Calculated properties

r2SCAN+U+rVV10 gives RbMgCrCl₆ [#149] a mean Bader atomic volume of rubidium of 28.3 Å³, a mean Bader atomic volume of magnesium of 5.4 Å³, a mean Bader atomic volume of chromium of 9.1 Å³ and a mean Bader atomic volume of chlorine of 30.8 Å³.
r²SCAN predicts that Y₄IrAl₁₂ [#229] has a mean Bader atomic volume of yttrium of 15.9 Å³, a mean Bader atomic volume of iridium of 37.9 Å³ and a mean Bader atomic volume of aluminum of 18.1 Å³.